Formula; Case; Functional; N 2p share of the extra electron's orbital in the relaxed anion [%]; Cr 3d share of the extra electron's orbital in the relaxed anion [%]; O 2p share of the extra electron's orbital in the relaxed anion [%]; H 1s share of the extra electron's orbital in the relaxed anion [%]; Root-mean-square radius of the extra electron's orbital in the relaxed anion [Å]
gaseous CrO2H(NMe2); name: (dimethylamido)hydridodioxochromium; ωB97M-V//ωB97X-D3(BJ); 42; 29; 14; 11; 1.7